Computed values

Crystal & Symmetry & Case & Method & Result \\
\hline
LiNp2I8 & P-1 & - & HSE06 hybrid DFT & calculated band gap 0.41 eV \\
Cs3AgF5 & P4/mbm & - & r2SCAN meta-GGA & Curie Weiss temperature 0.47 K \\
Au2ZnAl & P4mm & - & r2SCAN meta-GGA & unscreened plasma energy of free electrons 6.93 eV; least unscreened plasma energy over polarisations 6.62 eV; lowest plasmon 11.09 eV; plasmonic quality −ε1/ε2 at 633 nm 0.46; sunlight absorbed by an opaque piece 32 %; daylight through a 10 nm film 18 % \\
Ca3SbP & Pnma, #62 & Sb-121 Moessbauer spectrometry & r2SCAN+rVV10 & isomer shift against InSb (Sb) 1.33 mm/s; quadrupole coupling (Sb) 2.08 mm/s; field gradient Vzz (Sb) -4.73 ×10²¹ V/m²; field gradient's asymmetry (Sb) 0.27 \\